DFT results

| Crystal | Space group | Case | Method | Theoretical largest eigenvalue gap in the neighborhood of the Fermi level [eV] | Theoretical electronic gap between occupied and empty levels [eV] |
|---|---|---|---|---|---|
| Ge4SSeTe2 | R3m, #160 | I on the Te site (site 1 of 2), substituted fraction x = 1/8 | HSE06 | 0.563 | 0.000 |